Simulation summary

HSEsol gives the (11-20) surface of YRhAl4Ge2 (R-3m) (4.1 Å film) a work function of 4.03 eV.

LDA predicts that the (101) surface of Ba3Mg2 (P4/mmm) (4.2 Å film) (remark: doubtful) has a work function of 1.27 eV.

optPBE-vdW predicts that a (010)-oriented surface of calcium scandium hafnium arsenide Ca$_{3}$Sc$_{2}$HfAs$_{6}$ (C2/m) (5.9 Å thick film) has a work function of 4.18 eV.

LDA predicts that the intermetallic Zn$_{3}$Al(110) surface (P4/mmm) (7.8 Å thick film) (remark: doubtful) has a work function of 4.70 eV.

MS-B86bl gives the intermetallic Y$_{2}$Pd$_{2}$In(100) surface (P4/mbm) (7.7 Å thick film) a work function of 2.96 eV.

MGGAC predicts that Pd-site Au in a sheet of PdGeS$_{3}$ (site fraction 1/4) (remark: doubtful) has a work function of 5.24 eV.

r2SCAN gives a (11$\bar{2}$0)-oriented surface of hafnium cobalt nickel silicide Hf$_{3}$Co$_{2}$NiSi$_{3}$ (P3m1) (3.9 Å thick film) a work function of 3.45 eV.

r2SCAN predicts that the (100) surface of Pd5Se (C2/m) (3.8 Å film) has a work function of 4.69 eV.

PBEsol gives a (11$\bar{2}$0)-oriented surface of molybdenum arsenide MoAs (P$\bar{6}$m2) (10.0 Å thick film) a work function of 4.63 eV.

HSE06 predicts that a (10$\bar{1}$0)-oriented surface of yttrium niobium boride YNb$_{2}$B$_{6}$ (P6/mmm) (18.8 Å thick film) has a work function of 5.15 eV.

r2SCAN gives the intermetallic Ti$_{5}$Co$_{6}$Ni(001) surface (Immm) (5.9 Å thick film) a work function of 4.47 eV.

EV93 gives the (11-20) surface of Sc2In2S (R-3m) (5.2 Å film) a work function of 3.21 eV.

r2SCAN predicts that the FeSi-type PdGa(001) surface (9.8 Å thick film) has a work function of 4.47 eV.

HSE06 predicts that the (001) surface of CaZnSn (Pnma) (15.9 Å film) has a work function of 2.42 eV.

HSE06+D3(BJ) gives a sheet of AgGeSeS2 (C2/m) (1 layer) a work function of 5.91 eV.

r2SCAN+SOC predicts that the intermetallic IrPd$_{3}$(100) surface (I4/mmm) (3.9 Å thick film) has a work function of 5.08 eV.

HSE06 predicts that the intermetallic Ta$_{3}$Mo$_{5}$(100) surface (I4mm) (11.2 Å thick film) has a work function of 4.64 eV.

r2SCAN gives a (11$\bar{2}$0)-oriented film of intermetallic ScInAl (thickness of about 14 Å, with substitution of the outermost Al by Cd) a work function of 4.40 eV.

r2SCAN+SOC predicts that a (11$\bar{2}$0)-oriented surface of magnesium hafnium carbide MgHf$_{2}$C (R$\bar{3}$m) (8.1 Å thick film) has a work function of 3.41 eV.

WC gives the intermetallic Ca$_{2}$AgIn(001) surface (Pmma) (10.5 Å thick film) a work function of 3.36 eV.

HSE06 gives the intermetallic Ag$_{8}$Cu(0001) surface (R$\bar{3}$) (13.8 Å thick film) a work function of 4.28 eV.

TM gives the (110) surface of Pd8ZnIn2 (C2/m) (11.7 Å film) a work function of 4.50 eV.

r2SCAN gives a (11$\bar{2}$0)-oriented film of lanthanum aluminum selenide La$_{2}$Al$_{2}$Se (roughly 9 angstroms thick, using the ordered phase's crystallographic axes) a work function of 3.42 eV.

PBEsol predicts that a (110) film of TiAuZn2 (about 9 Å thick, with Cd for the outermost Zn) has a work function of 4.52 eV.

PBEsol gives the intermetallic Ni$_{3}$AuSn$_{6}$(11$\bar{2}$0) surface (R$\bar{3}$m) (6.4 Å thick film) a work function of 4.46 eV.

HSE06 predicts that the intermetallic Rh$_{3}$CuZn$_{2}$(010) surface (Cmmm) (18.9 Å thick film) has a work function of 4.86 eV.

PBEsol predicts that the (101) surface of Cr2Co (I4/mmm) (9.4 Å film) has a work function of 4.62 eV.

PBEsol predicts that a (001)-oriented film of intermetallic Au$_{3}$Ag$_{6}$In$_{2}$ (≈10-Å-thick layer with the outermost Ag substituted by Cu, indices in the ordered crystal's lattice basis) has a work function of 4.66 eV.

HSE06 gives a (100)-oriented surface of hafnium niobium vanadium carbide HfNb$_{2}$VC$_{4}$ (I4/mmm) (11.1 Å thick film) a work function of 3.64 eV.

HSE06 gives a (001)-oriented film of intermetallic NbNi$_{3}$ (thickness of about 14 Å, with substitution of the outermost Nb by Sn) a work function of 4.60 eV.

r2SCAN gives a (010)-oriented surface of niobium carbide Nb$_{2}$C (Pnma) (7.7 Å thick film) a work function of 3.28 eV.

HSE06 gives the (101) surface of BaCaZn (P4/nmm) (11.1 Å film) a work function of 2.82 eV.